First-principles data

Compound & Space group & System & Functional & Calculated E$_{g}$ [eV] \\
\hline
ZnPd$_{2}$Cu & Fm$\bar{3}$m & under biaxial strain of +0.8% in the (110) plane & r2SCAN & 0.00 \\
RuRh$_{3}$Pt$_{4}$ & P4/mmm & - & HSE06 & 0.00 \\
CsErS2 & R-3m & - & HSE06 & 2.99 \\
NaAlH$_{2}$ & Cmcm & - & evGW0@r²SCAN & 1.95 \\